Computed values

Within PBEsol+SOC, TiCuGe (I4/mmm) (remark: doubtful: it includes the strain energy of another functional's geometry) is found to have an energy of formation of -0.5 eV per atom. As4O5 (P2_1/m) was studied in rVV10, where its lowest optical phonon at the zone centre (negative if imaginary) equals 24.81 cm⁻¹. AgAuCaGe2 (F222) was studied in PET-MAD-S 1.6 (machine-learned potential), where its volume equals 20 Å³ per atom. Within rev-vdW-DF2, AlB2-type NbB2 (P6/mmm) (+0.8% biaxial strain in the (10-10) plane) is found to have a density of states within about 0.2 eV of the Fermi level of 0.357 states/eV per atom, a mean Fermi velocity of 8.048 10⁵ m/s, an energy relative to the unstrained cell of 2.272 meV/atom and a mean in-plane stress, positive in tension of 4.815 GPa. Ta2YLaO8 (P2) (under biaxial strain of -1.2% in the (001) plane) was studied in DD-RSH-CAM, where its computed band gap equals 6.8 eV. SnPb4Se2Te3 (R3m) (under biaxial strain of -3% in the (0001) plane) was studied in DFT-PBEsol, where its energy relative to the unstrained cell equals 11.76 meV/atom and its mean in-plane stress, positive in tension equals -2.052 GPa. CdAg3 (P-6m2) was studied in DFT-PBEsol, where its density of states within about 0.2 eV of the Fermi level equals 0.286 states/eV per atom, its Drude plasma energy (mean over directions) equals 8.390 eV, its Drude plasma energy (in the basal plane) equals 8.142 eV, its Drude plasma energy (along c) equals 8.866 eV, its resistivity times mean free path, ρλ (mean over directions) equals 9.297 10⁻¹⁶ Ω m² and its resistivity times mean free path, ρλ (in the basal plane) equals 9.420 10⁻¹⁶ Ω m². Within SevenNet-l3i5 (machine-learned potential), ZnPbS2 (Pmn2_1) is found to have an energy of formation of -0.6 eV per atom. Ni2ZnSb (Fm-3m) was studied in SevenNet-0 (machine-learned potential), where its volume equals 14 Å³ per atom. Within DFT-r2SCAN, Sc4PTe4 (C2/m) (remark: without LO-TO splitting) is found to have a top optical phonon of 291 cm⁻¹. B5N2P2As (I-4m2) was studied in DFT-r2SCAN, where its mean electron mass equals 0.29 electron masses. Within PET-OMAD-S (machine-learned potential), wurtzite BAs (P63mc) is found to have a bulk modulus of 140 GPa. In experiments on BAs (cubic, F-43m), the bulk modulus is 142 GPa (single crystal).